1. Mo₃WO₁₂ in Cm, no. 8, (001)-plane biaxial strain: +3%: evGW@r2SCAN calculated bandgap energy 4.3 eV
2. Pb₇SnSe₈ in Fm3̄m, no. 225, (001)-plane biaxial strain: -0.5%: r2SCAN-L calculated bandgap energy 0.2 eV
3. FeSbO4 in I41md, -2.4% biaxial strain in the (001) plane: HSE06 hybrid DFT calculated bandgap energy 2.8 eV
4. BaSrSbCl in R3m, no. 160: PBEsol+D3(BJ) calculated bandgap energy 0.7 eV